Crystal	System	Method	Remark	Reaction energy of the ligand's uptake [eV]
(10-10) LaCl3 surface	reaction La(NMe2)2* + Cl* + HNMe2(g) → La(NMe2)3* + HCl(g) at a top La atom (originally bonded to 8 Cl), 1.96 nm² cell	RPBE//r2SCAN+rVV10	not checked against measurements; a state may be metastable	1.93
(-111) HfF4 surface	reaction Hf* + F* + Hacac(g) → Hf(acac)* + HF(g) at a top Hf atom (originally bonded to 6 F), 1.78 nm² cell	ωB97M-V//r2SCAN+rVV10	not checked against measurements	-0.95
bare rutile GeO2(110)	reaction Ge(hfac)3* + Hhfac(g) → Ge(hfac)4* + H* (on O) at a top Ge atom (originally bonded to 5 O), 1.43 nm² cell	HSE06-D3(BJ)//r2SCAN+rVV10	not checked against measurements; a state may be metastable; crowded by its periodic images; sensitive to the slab's thickness	0.00
GaN(0001), with three F for every four top Ga atoms	reaction Ga(OCH3)* + F* + Si(CH3)3(OCH3)(g) → Ga(OCH3)2* + SiF(CH3)3(g) at a top Ga atom (originally bonded to 3 N and 3 F), 1.40 nm² cell	RPBE//r2SCAN+rVV10	not checked against measurements; the polar slab has an unscreened field	-0.48
β-ZrF4(100) with one added ZrF4 unit	reaction Zr(NMe2)3* + F* + Ga(NMe2)3(g) → Zr(NMe2)4* + GaF(NMe2)2(g) at the added Zr atom (originally bonded to 6 F), 1.54 nm² cell	rev-vdW-DF2//r2SCAN+rVV10	not checked against measurements; a state may be metastable	0.91
six-coordinate site of α-AlF3(01-12)	reaction Al(SCH3)* + F* + CH3SH(g) → Al(SCH3)2* + HF(g) at a top Al atom (originally bonded to 6 F), 1.92 nm² cell	rev-vdW-DF2//r2SCAN+rVV10	not checked against measurements	0.70
(001) CuCl2 surface	reaction Cu* + SMe2(g) → Cu(SMe2)* at a top Cu atom (originally bonded to 4 Cl), 1.67 nm² cell	rev-vdW-DF2//r2SCAN+rVV10	not checked against measurements; a lower magnetic state may exist; a state may be metastable; its electronic state is in doubt	-0.60
adsorbate-free m-HfO2(-111)	reaction Hf(Me2amd)* + H(Me2amd)(g) → Hf(Me2amd)2* + H* (on O) (Me2amd = N,N'-dimethylacetamidinate) at a top Hf atom (originally bonded to 6 O), 1.31 nm² cell	HSE06-D3(BJ)//r2SCAN+rVV10	not checked against measurements; a state may be metastable	-0.96
ZnF2(110) with one added ZnF2 unit	reaction Zn(OCH3)* + F* + CH3OH(g) → Zn(OCH3)2* + HF(g) at the added Zn atom (originally bonded to 5 F), 1.65 nm² cell	r2SCAN+rVV10	not checked against measurements	0.16
(10-14) CoCl2 surface	reaction Co(OH)* + Cl* + H2O(g) → Co(OH)2* + HCl(g) at a top Co atom (originally bonded to 5 Cl), 1.49 nm² cell	r2SCAN+rVV10	not checked against measurements; a structure isn't fully relaxed	0.49
(111) SrF2 surface	reaction SrI* + F* + SiI4(g) → SrI2* + SiFI3(g) at a top Sr atom (originally bonded to 7 F), 1.29 nm² cell	RPBE//r2SCAN+rVV10	not checked against measurements; a state may be metastable	-0.22
fluorinated bixbyite Y2O3(111), with 3.1 F per nm²	reaction Y(HCOO)2* + F* + HCOOH(g) → Y(HCOO)3* + HF(g) at a top Y atom (originally bonded to 3 O and 3 F), 1.94 nm² cell	r2SCAN+rVV10	not checked against measurements; a state may be metastable	0.14